Calculated properties

* O$_3$ScV (R$\bar{3}$, #148): r²SCAN+U distance between the nearest vanadium and oxygen atoms 2.01 Å, distance between the nearest scandium and oxygen atoms 2.04 Å
* Ba$_2$O$_6$PtRh (C2/m, #12): DFT (r2SCAN) average QTAIM charge of Ba 1.62 e, average QTAIM charge of Pt 1.54 e, average QTAIM charge of Rh 1.49 e, average QTAIM charge of O -1.05 e
* CaCuF$_6$Rb$_2$ (P4/mmm, #123): DFT (r2SCAN) m*$_{DOS}$ (electrons) 32 m_0, effective density of states in the conduction band at 300 K 4.6e+21 cm⁻³, energy separation to the next conduction band of the same spin 3.40 eV, hole eff. mass 3.0 m_0, DOS effective mass m*$_{DOS}$ (holes) 7.7 m_0, effective density of states in the valence band at 300 K 5.4e+20 cm⁻³
* Fe$_{12}$Gd$_2$P$_7$ (Pm, #6): DFT (r2SCAN) average QTAIM charge of Gd 1.52 e, average QTAIM charge of Fe 0.40 e, average QTAIM charge of P -1.11 e
* Ca2La8Cr5Ti5O30 (P-1): r²SCAN+U ΔE$_{hull}$ 11 meV per atom, ρ 6.06 g cm⁻³
* CrGaLiO$_4$ (C2/c, #15): hybrid DFT (HSE06) computed smallest direct gap 2.27 eV
* Ga$_2$Ni$_9$Te (P4/mmm, #123): DFT (r2SCAN) DOS at the Fermi level 0.64 per eV per atom
* C$_{24}$H$_{28}$Cl$_4$N$_4$O$_4$Pt (P$\bar{1}$, #2): r²SCAN+rVV10 Bader volume averaged over N sites 13.6 Å^3, Bader volume averaged over H sites 6.3 Å^3, Bader volume averaged over Pt sites 13.7 Å^3, Bader volume averaged over C sites 10.0 Å^3, Bader volume averaged over O sites 15.4 Å^3, Bader volume averaged over Cl sites 31.1 Å^3
* CrRhTa$_6$ (I4/mmm, #139): DFT (r2SCAN) (ρλ)_max (worst transport axis) 22.6 ×10⁻¹⁶ Ω m²
* FeHfSi (Pnma, #62): DFT (r2SCAN) Hf 5d PDOS at E$_F$ (states/eV/Hf atom) 0.20, Fe 3d PDOS at E$_F$ (states/eV/Fe atom) 0.34, Si 3p PDOS at E$_F$ (states/eV/Si atom) 0.046
* CaCl$_6$KV (P$\bar{3}$1c, #163): hybrid DFT (HSE06) computed smallest direct gap 3.12 eV
* Ga$_4$IrRh$_3$Sr$_2$ (P$\bar{4}$m2, #115): DFT (r2SCAN) (remark: metallic, and in good metals electrons carry most of the heat) K/μ 2.97, P-wave velocity V$_P$ 4.32 km/s, transverse elastic wave velocity v$_t$ 2.09 km/s, average sound velocity 2.34 km/s, θ$_D$ 261 K, minimum lattice thermal conductivity 0.66 W/m·K
* As$_3$BiSe$_2$Y$_6$ (C2/m, #12): r²SCAN+rVV10 zz component of the Bi electric-field-gradient tensor in its principal axis system 3.83 ×10²¹ V/m², η$_Q$(Bi) 0.39, magnitude of the Bi quadrupole coupling constant 39.1 MHz, highest pure quadrupole resonance frequency of bismuth 6.43 MHz, zz component of the Se electric-field-gradient tensor in its principal axis system -1.32 ×10²¹ V/m², η$_Q$(Se) 0.12
* Ag$_3$Br$_2$F$_6$Ni (C2/m, #12): r²SCAN+U (ρλ)_max (worst transport axis) 280 ×10⁻¹⁶ Ω m²
* LaRuY (P2$_1$/c, #14): DFT (r2SCAN) formation energy from the elements -0.27 eV/atom
* Sc$_4$SeSiTe$_2$ (P2/m, #10): DFT (r2SCAN) stiffness matrix element C$_{44}$ 59.1 GPa, stiffness matrix element C$_{55}$ 57.1 GPa, stiffness matrix element C$_{66}$ 49.2 GPa, stiffness matrix element C$_{15}$ -15.0 GPa, stiffness matrix element C$_{25}$ 15.8 GPa, stiffness matrix element C$_{35}$ -0.1 GPa
* AgCu$_2$F$_8$Ru (P$\bar{1}$, #2): r²SCAN+U computed band gap 0.52 eV
* Ag2PbRuCl8 (P-1): r²SCAN+rVV10 ΔE$_{hull}$ 40 meV per atom, atomisation energy per atom 3.11 eV/atom, ρ 4.71 g cm⁻³, spin-orbit-corrected formation energy per atom -0.862 eV/atom
* BaO$_{12}$P$_4$Rb$_2$ (I$\bar{4}$, #82): DFT (r2SCAN) ΔE$_{hull}$ 0.0 meV per atom, atomisation energy per atom 5.28 eV/atom, ρ 3.26 g cm⁻³
* Ca$_2$PdZn$_3$ (R$\bar{3}$m, #166): DFT (r2SCAN) CIE 1976 lightness 88, a* -2, CIELAB b* 8, CIE 1976 a,b chroma 9
* CInMgY$_2$ (P4/mmm, #123): DFT (r2SCAN) average QTAIM charge of Y 1.63 e, average QTAIM charge of Mg 1.53 e, average QTAIM charge of In -2.17 e, average QTAIM charge of C -2.61 e
* Sc2Mg3Ru (P4/mmm): DFT (r2SCAN) CIE 1976 lightness 85, a* 0.00, CIELAB b* 5, CIE 1976 a,b chroma 5
* Bi$_5$MnPr$_3$ (P6$_3$/mcm, #193): r²SCAN+rVV10 optical reflectivity R at 450 nm 51 %, optical reflectivity R at 550 nm 53 %, optical reflectivity R at 633 nm 53 %, optical reflectivity R at 650 nm 53 %
* Ca$_3$Cu$_2$Si$_4$Zn$_2$ (Immm, #71): DFT (r2SCAN) bulk elastic modulus 75 GPa
* Sr2SnSbP (P21/m): r²SCAN+rVV10 slope of E$_g$ versus pressure 71.3 meV/GPa, computed derivative of the band gap with respect to ln V -2.54 eV, computed V(∂E$_g$^dir/∂V) -2.41 eV, bulk modulus 35.7 GPa
* Heusler Co$_2$MnSi: r²SCAN with spin–orbit coupling Co orbital magnetic moment (spin quantization axis along a) 0.020 Bohr magnetons, Mn orbital magnetic moment (spin quantization axis along a) 0.010 Bohr magnetons
* Sc2RhGa (P4/mmm): DFT (r2SCAN) real part of the dielectric function at 633 nm -0.90, ε$_2$ at 633 nm 14
* Mo$_2$Ta$_6$Ti (C2/m, #12): DFT (r2SCAN) ε$_2$^inter(0.5 eV) 108, ε$_2$^inter(0.75 eV) 55, ε$_2$^inter(1 eV) 36, ε$_2$^inter(1.25 eV) 29, ε$_2$^inter(1.5 eV) 24, ε$_2$^inter(2 eV) 17
* CuIr$_2$Nb (I4/mmm, #139): DFT (r2SCAN) ratio of absorption cross-section to particle volume for a small sphere suspended in water at wavelengths of 400 to 700 nm 9.5 μm²/μm³, ratio of absorption cross-section to particle volume for a small sphere suspended in water at wavelengths of 700 to 1350 nm 4.1 μm²/μm³
* Fe$_2$Ni$_5$Rh$_5$ (C2/m, #12): DFT (r2SCAN) magnetization M 1.21 μ_B/atom
* ScTe$_8$Y$_6$ (Fm$\bar{3}$m, #225): r²SCAN+rVV10 Te 5p-band center vs. E$_F$ (occupied states) -4.25 eV
* B2 MnZn (Pm$\bar{3}$m, #221): DFT (r2SCAN) average QTAIM charge of Mn 0.40 e, average QTAIM charge of Zn -0.40 e